{"formula": "β-Si3N4(0001) with 6.0 NH2 and 6.0 NH per nm²", "case": "band of the antisymmetric N-C stretch of CH3 bonded to N (mixed with the skeletal bend at Hf bonded to five N; rock of CH3 bonded to N; 2 modes per cell) at the reacting site after the step N-H* + Hf(NMe2)4 → N-Hf(NMe2)3* + HNMe2, 1.5 nm² cell", "xc": "PBEsol", "remark": "such values missed their lab check in r2SCAN+rVV10; the product may have lower forms", "intensity-weighted ⟨ν̃_harm⟩ [cm^-1]": 1171}
{"formula": "Mo(110) with one threefold-site O atom per two top-layer Mo atoms (2×1 periodicity)", "case": "Hf atom (in C9H17HfN2; bonded to 2 N and 5 C, and to 2 O of the surface) of reacted HfCp(NMe2)3 (split into C9H17HfN2 (on Mo and O) and C2H6N (on Mo)), at a coverage of 0.89/nm²", "xc": "PBEsol ΔSCF on r2SCAN+rVV10 geometries", "remark": "its lab check passed, but had no case like this; its calibration, in a metal, may not carry over; other products may be lower; less sure for a transition metal in a compound", "Fermi-referenced Hf 4f7/2 XPS binding energy calibrated to a single measured peak [eV]": 15.72}
{"formula": "H-terminated Si(111) with one H per top-layer Si atom", "case": "etch step (*Si)3SiCl + HCl(g) → (*Si)2SiCl2 + *SiH (HCl breaking the Si-Si back bond), surface area of 1.15 nm² per cell", "xc": "RPBE//r2SCAN+rVV10", "remark": "r2SCAN+rVV10 missed its lab check on barriers; a higher saddle may lie on the way; a lower path may exist; other bonds change too", "activation energy Ea, referenced to the adsorbed state [eV]": 2.32, "energy of the transition state relative to the isolated reactants [eV]": 2.33, "reverse barrier from an intermediate [eV]": 1.68}
{"formula": "AlN(10-10), with one NH2 on each top Al and one H on each top N", "case": "band of the symmetric N-H stretch of weakly hydrogen-bonded NH2 bonded to Al and Hf (one mode per cell) at the reacting site after the step N-H* + Hf(NMe2)4 → N-Hf(NMe2)3* + HNMe2, 0.9 nm² cell", "xc": "PBEsol", "remark": "not checked against measurements; the product may have lower forms", "infrared intensity per cell for polarization perpendicular to the surface [km/mol]": 0.2}
{"formula": "stack of nitrided SiO2 on Si0.75Ge0.25(110) strained to Si", "case": "interface #2", "xc": "HSE06", "remark": "one small model of the interface; this method missed its lab check", "valence band offset, E_VBM(Si₀.₇₅Ge₀.₂₅) − E_VBM(a-SiO₂) [eV]": 3.90, "conduction band offset, EC(a-SiO₂) − EC(Si₀.₇₅Ge₀.₂₅) [eV]": 2.68}
{"formula": "reaction Ta((CH3)3CNH)(NH)* → Ta((CH3)3CNH2)N* on N-terminated ε-TaN(10-11)", "xc": "RPBE//rev-vdW-DF2", "reaction barrier measured from the adsorbed reactant [eV]": 1.53}
{"formula": "B2 ScCu", "xc": "r2SCAN", "remark": "not checked against measurements", "PDOS_Sc-s(EF)/ΣPDOS(EF) [%]": 4, "Sc p-state weight in the summed PDOS at EF [%]": 8, "Sc d-state weight in the summed PDOS at EF [%]": 59, "PDOS_Cu-s(EF)/ΣPDOS(EF) [%]": 3, "Cu p-state weight in the summed PDOS at EF [%]": 16, "Cu d-state weight in the summed PDOS at EF [%]": 9}
{"formula": "underdense amorphous InGaZnO₄ of density 5.53 g/cm³", "case": "O atom (bonded to 3 Ga; 2.79 Å from the defect) at an O vacancy holding one H (charge +1; as H on metal; the missing O was bonded to 1 In, 1 Ga and 1 Zn; nearest metals Zn at 1.9 Å, In at 2.1 Å, Ga at 2.7 Å, Zn at 3.4 Å and Zn at 3.4 Å)", "xc": "HSE06 on r2SCAN geometries", "remark": "such values missed their lab check; a learned potential made the glass; includes a lasting rearrangement of the glass", "oxygen-17 quadrupolar coupling C_Q [MHz]": -3.66}
{"formula": "non-crystalline In–Ga–Zn oxide with [In]:[Ga]:[Zn] = 3:2:1", "case": "O atom (bonded to 1 In, 1 Ga and 1 Zn; 3.06 Å from the defect) at interstitial H (charge +1; as a hydroxyl; nearest metals Zn at 2.4 Å, Ga at 2.5 Å, In at 2.6 Å, In at 2.9 Å and Ga at 3.0 Å)", "xc": "r2SCAN", "remark": "not checked against measurements; a learned potential made the glass; without the cell's charged background, about 0.2 eV higher per unit of positive charge; with the core hole its sign may differ", "initial-state chemical shift of the O 1s binding energy from its mean in the defect-free film [eV]": 0.03, "initial-state ΔBE(O 1s) vs. the same atom without the defect [eV]": -0.02}
{"formula": "103-degree asymmetric grain boundary joining (1 3 3̄) and (2 0 3̄) planes in TiSi₂ with the C54 structure", "case": "a < b < c setting", "xc": "PBEsol", "remark": "not checked against measurements", "GB energy [J m-2]": 1.17}
{"formula": "tetragonal (P42/nmc) Hf₀.₅Zr₀.₅O₂ doped with 6.25 at.% Ge (cation basis)", "case": "Hf₁₅Zr₁₅Ge₂O₆₄ SQS supercell, one configuration, matched to the polar phase's (111) plane at +1% biaxial strain, own lowest-energy orientation", "xc": "r2SCAN+rVV10", "remark": "the tetragonal cell is distorted, and is tetragonal only on average", "mass density [g cm⁻³]": 8.080, "effective frequency of the polar lattice vibrations [cm^-1]": 234}
{"formula": "LuPdIn", "sg": "P6̄2m", "xc": "PBEsol + Boltzmann transport", "remark": "the same calculation in r2SCAN missed its lab check", "phonon-limited electrical resistivity along a at 295 K [micro-ohm cm]": 57.4, "ρc(295 K), phonon-limited [micro-ohm cm]": 24.2, "ρph,avg at 295 K (average over directions) [micro-ohm cm]": 39.4}
{"formula": "gas-phase electron-impact dissociative ionization e + Pt(PF₃)₂ → Pt(PF₃)⁺ + PF₃ + 2e", "xc": "ωB97M-V//ωB97X-D3(BJ)", "remark": "not checked against measurements; far from the other functionals", "Eth (thermochemical, 0 K) [eV]": 10.31}
{"formula": "amorphous In-Zn-O with In:Zn = 1:3", "case": "Zn atom (neighbours O at 1.89, 1.94, 2.00 and 2.05 Å; nearest metal Zn at 2.86 Å; 2.51 Å from the defect) at interstitial H (charge 0; as H on metal; nearest metals Zn at 1.7 Å, Zn at 1.8 Å, Zn at 2.5 Å, Zn at 2.8 Å and Zn at 2.8 Å)", "xc": "LAK on r2SCAN geometries", "remark": "a learned potential made the glass; the structure isn't a minimum in HSE06; the isotropic part lacks core polarization; this form is never the stable one in HSE06", "isotropic value of the ⁶⁷Zn hyperfine A tensor [MHz]": -7.2, "smallest-magnitude principal component of the zinc-67 hyperfine interaction [MHz]": -5.6, "zinc-67 principal hyperfine parameter A of intermediate magnitude [MHz]": -6.6, "largest-magnitude ⁶⁷Zn A-tensor principal component [MHz]": -9.3}
{"formula": "Ga dangling bond (backed by three N) with added OH near the interface of Al2SiO5 on GaN(0001)", "case": "0.8 Å inside GaN from interface 1, Al₂SiO₅/GaN on the (0001) Ga face", "xc": "r2SCAN", "remark": "one site in one model; the passivant also bonds to other atoms; this method missed its lab check", "O–H separation at charge state 0 [Å]": 0.966, "harmonic O–H stretching wavenumber in charge state 0 [cm^-1]": 3707, "anharmonic O-H stretch LVM frequency, charge state 0 [cm^-1]": 3518, "harmonic ν̃(O–D) for defect charge 0 [cm^-1]": 2699, "anharmonic fundamental O–²H stretch wavenumber, charge state 0 [cm^-1]": 2598}
{"formula": "clean (110) surface of RuAl", "case": "O atom (bonded to H and C, and to Ru of the surface) of intact adsorbed EtCOOH, at a coverage of 1.00/nm²", "xc": "PBEsol ΔSCF on r2SCAN+rVV10 geometries", "remark": "its lab check passed, but had no case like this", "Fermi-referenced O 1s XPS binding energy calibrated to a single measured peak [eV]": 533.28}
{"formula": "SiCl₂(OH) + Cl⁻ channel of DEA to gaseous SiCl₃(OH)", "xc": "r2SCAN-D4//ωB97X-D3(BJ)", "remark": "not checked against measurements", "Eth (thermochemical, 0 K) [eV]": 1.09}
{"formula": "gaseous AuMe(NH3)", "case": "name: ammine(methyl)gold", "xc": "PBE0-D3(BJ)//ωB97X-D3(BJ)", "remark": "not checked against measurements", "ionization energy without geometry relaxation [eV]": 8.39, "IE_ad [eV]": 8.28}
{"formula": "gaseous Ni(vtms)(CO)2", "case": "name: dicarbonyl(vinyltrimethylsilane)nickel", "xc": "ωB97M-V//ωB97X-D3(BJ)", "C 2p AO contribution to the excess-electron MO (optimized anion) [%]": 61, "O 2p AO contribution to the excess-electron MO (optimized anion) [%]": 17, "Ni 3d AO contribution to the excess-electron MO (optimized anion) [%]": 5, "fraction of the relaxed anion's excess-electron orbital outside the occupied free-atom shells [%]": 12, "√⟨r²⟩ of the excess-electron orbital at the anion's equilibrium structure [Å]": 2.3}
{"formula": "tungsten aluminium boride MAB phase", "case": "with b the longest axis and c the shortest", "xc": "r2SCAN + Boltzmann transport with electron-phonon scattering", "remark": "this method missed its lab check on Hall coefficients for a constant mean free path; so anisotropic that a polycrystal's value can lie far from the mean", "ordinary Hall coefficient R0 at 295 K in a weak field parallel to a (negative for electron-like carriers) [×10⁻¹⁰ m³/C]": -6.81, "295 K ordinary Hall coeff. (low field, B along b, − for electrons, + for holes) [×10⁻¹⁰ m³/C]": 0.197, "low-field ordinary Hall coefficient RH at 295 K for B ∥ c [×10⁻¹⁰ m³/C]": -5.65, "direction-averaged ordinary low-field Hall coefficient RH at 295 K (negative for electrons) [×10⁻¹⁰ m³/C]": -4.09, "phonon-limited μH at 295 K (from directional averages) [cm²/(V s)]": 21}
{"formula": "zinc-blende Ge₀.₅Si₀.₅", "case": "Ta incorporated on the Ge sublattice", "xc": "HSE06", "remark": "unreliable, as a larger cell changes the relaxation energy greatly", "avg. phonon energy (e⁻ capture at q = 0) [meV]": 32}
{"formula": "orthorhombic Pca2₁ HfO₂", "case": "stress-free, single domain, axis 1 the long one and 3 along the polarization as counted from fluorite", "xc": "r2SCAN+rVV10", "electronic (clamped-ion) part of the piezoelectric coefficient e33 [C/m²]": 0.62, "ion-relaxation contribution to e33 [C/m²]": -2.02, "elastic stiffness coefficient C33, clamped-ion contribution [GPa]": 455}
{"formula": "[Si(C₄H₃O₆)(OH)₃]2- in aqueous media", "case": "trigonal bipyramidal, singlet, ligand bound by 1 alcohol O and 1 carboxyl O, protonated at alcohol O; ligand, in any protonation state: L-tartrate", "xc": "B3LYP-D4/C-PCM with 12 explicit outer waters", "mean bond length from Si to the ligand's alcohol O [Å]": 1.690, "average Si–O(carboxyl) bond length [Å]": 1.899, "d_avg(Si–OH) [Å]": 1.689, "hydrogen-bond number NHB (donor: solute, acceptor: outer waters)": 3, "number of solute–outer water hydrogen bonds with the solute as acceptor": 11}
{"formula": "amorphous SiO₂ with 4.1 OH per 100 Å² of surface", "case": "tricarbonyl(cycloheptatriene)molybdenum adsorbed on a full inhibitor layer of (dimethylamino)trimethylsilane (bound by SiMe3(NMe2) + H* → SiC3H9* + C2H7N; 2.8 per nm²), A = 1.45 nm² per cell", "xc": "optB88-vdW//r2SCAN+rVV10", "remark": "not checked against measurements; one patch of a glass that a learned potential made; the slab has a lower form", "non-dissociative adsorption energy (negative if bound) [eV]": -0.83}